First-principles data

| formula | symmetry | system | functional | remark | result |
|---|---|---|---|---|---|
| Co₃Sc₆As₂P | C2 | - | r2SCAN+rVV10 | - | E_f -0.9 eV atom⁻¹ |
| BiSbTe₃ | - | Te_{Bi} (q = 0) in a sheet, vs. pure elements, 20 atoms/cell | SCAN | doubtful: it includes the strain energy of another functional's geometry | formation energy E_f 1.0 eV |
| GaRbCs₂F₆(110) | Fm3̄m | film thickness 6.5 Å | HISS | - | CBM depth below vacuum 1.2 eV |
| Sn₃NbS₈ | P3m1 | Br_{S} (site 3 of 8), 1 of 24 replaced | HSE06+D3(BJ) | - | average DOS within approximately ±0.4 eV of the Fermi level 0.222 states/eV per atom |
| In₄Pd₅Hf | P4/mmm | - | r²SCAN | - | length of lattice vector a 3.329 Å; cell length c 15.99 Å; mass per unit volume 10.97 g/cm^3; average nearest-neighbor distance ⟨dNN⟩ 2.823 Å; closest atom–atom distance 2.784 Å |
| Zn₄IrY | F4̄3m | v_{Ir} (q = 0), cell size N_atoms = 24 | WC | doubtful | total spin magnetic moment of the cell 0.002 Bohr magnetons; largest on-site spin moment 0.000 Bohr magnetons |
| HfLi₂Br₆ | P3̄1m | Fᵢ (q = 0), cell size N_atoms = 27 | rev-vdW-DF2 | - | largest host-atom relaxation distance 1.041 Å |
| NiMg₂O₃(112̄0) | P3̄m1 | film thickness 8.9 Å | MS-PBEl | - | CBM depth below vacuum 3.3 eV |
| praseodymium monoxide | Fm3̄m | La_{Pr}, 1 of 16 replaced | GGA-PBEsol | - | length of lattice vector a 4.924 Å; mean distance between the dopant and its 6 nearest neighbours 2.510 Å; volumetric strain based on volume per atom 0.778 % |
| lead sesquioxide(001) | Pnma | film thickness 8.8 Å | WC | - | E_vac − E_VBM 5.0 eV |
| TlHg | - | (110) slab, ~11 Å thick, outermost Hg replaced by Zn | HSE03 | - | workfunction 3.7 eV |
| PbSn₃Pd₈Y₂Mg₂ | Cm | - | SevenNet-0 (machine-learned potential) | - | Hill-averaged shear modulus GH 15.34 GPa; Hill-averaged Young's modulus 43.63 GPa; maximum phonon frequency at Γ (simulation cell) 258.8 cm⁻¹; alloy formation enthalpy from the R3̄m parent compounds MgYPd₄Sn₂ and MgYPd₄Pb₂ -0.501 meV atom⁻¹; Poisson's ratio (Hill) 0.422; speed of sound (longitudinal, polycrystalline) 3.549 km s⁻¹ |